Simulation summary

[r2SCAN on HSE06 geometries] ZB GaAs, complex of oxygen replacing arsenic and an arsenic-on-gallium antisite defect (O_As–As_Ga), charge 0, spin 1/2, about C3v symmetry, nucleus: As with 4 Ga at 2.45 to 2.51 Å, 4.54 Å from the atom with the most spin, mean of 6 alike (remark: this charge is never the stable one; the cell is far too small for this state; the isotropic part lacks core polarization; in a test radical the isotropic part was over 25% off the all-electron value): ⁷⁵As isotropic hfcc = 69.1 MHz, ⁷⁵As anisotropic hyperfine constant b (A∥ = a + 2b) = 2.82 MHz
[DD-PBE0 on HSE06 geometries] C in No. 227, complex of a carbon self-interstitial and a substitutional arsenic atom (Cᵢ–As_C), charge +2, spin 1/2, about Cs symmetry, nucleus: As with 4 C at 1.78 to 1.82 Å, part of the defect, 2.35 Å from the atom with the most spin (remark: the isotropic part lacks core polarization): ⁷⁵As isotropic hfcc = -35.7 MHz, ⁷⁵As anisotropic hyperfine constant b (A∥ = a + 2b) = -3.69 MHz